Simulation summary

r²SCAN+D3(BJ) run on TiSnS₂Se₂ in Cm, no. 8, 2D form, 2 layers thick finished: mean density of states in a window of roughly ±0.2 eV centred on EF = 0.185 states/eV per atom
GGA-PBE run on WMoSi₄ in Cmme, no. 67, (110) surface plane, film 5.9 angstroms in thickness finished: mean density of states in a window of roughly ±0.2 eV centred on EF = 0.448 states/eV per atom
LDA (VWN) run on Hf₃C₂N, (001)-oriented slab, thickness t ≈ 14 Å finished: mean density of states in a window of roughly ±0.2 eV centred on EF = 0.164 states/eV per atom
GGA-PBE run on PtNiSi2 in Pmn21 finished: mean density of states in a window of roughly ±0.2 eV centred on EF = 0.300 states/eV per atom
GGA-PBEsol run on LiCd, (111)-oriented slab, thickness t ≈ 8 Å finished: mean density of states in a window of roughly ±0.2 eV centred on EF = 0.428 states/eV per atom
GGA-PBEsol run on AgAl5 in C2/m, (100) surface, 7.0 Å film finished: mean density of states in a window of roughly ±0.2 eV centred on EF = 0.494 states/eV per atom
SCAN run on CrB-type ZrNi finished: mean density of states in a window of roughly ±0.2 eV centred on EF = 0.560 states/eV per atom, mean carrier speed at the Fermi energy = 3.577 10⁵ m/s
GGA-PBE run on MoAl₁₂ in Im-3, no. 204, (001) surface plane, film 7.5 angstroms in thickness finished: mean density of states in a window of roughly ±0.2 eV centred on EF = 0.389 states/eV per atom